DFT results

formula	system	theory	remark	electron affinity [eV]
InSiTe3	sheet, -1.5% biaxial strain in its plane	HSEsol	-	4.2
indium tribromide	isolated sheet	LDA	-	4.4
Sn2SSe3	sheet	GGA-PBEsol	doubtful	5.3
Hf3TiS8	sheet, -3% biaxial strain in its plane	HISS	-	5.4
Ge$_{2}$Bi$_{2}$Se$_{5}$	isolated sheet	GGA-PBEsol	-	4.9
indium trichloride	isolated sheet	HSE	-	3.8
ScAlCl$_{6}$	isolated sheet, biaxially strained in plane by +3%	LDA	-	4.7
Sn2SeTe	sheet, +1.2% biaxial strain in its plane	GGA-PBEsol	-	3.8
GST-124	isolated sheet, uniaxially strained by +1% along a shortest lattice vector	LDA	doubtful	5.0
cadmium(II) bromide	isolated sheet	HSE	-	3.7
zinc dichloride	isolated sheet	r²SCAN	-	2.8
B2NSb	sheet, +1.5% biaxial strain in its plane	LAK	-	4.2